First-principles data

When Sc4Ir3Pd in P4/mmm, #123 is calculated with r2SCAN, the zz component of the Sc electric-field-gradient tensor in its principal axis system is 1.05 ×10²¹ V/m², the (V_xx − V_yy)/V_zz at the Sc site is 0.04, the magnitude of the Sc quadrupole coupling constant is 5.57 MHz, the Sc NQR frequency ν_NQR (highest line) is 1.19 MHz, the zz component of the Pd electric-field-gradient tensor in its principal axis system is 1.70 ×10²¹ V/m² and the (V_xx − V_yy)/V_zz at the Pd site is 0.00.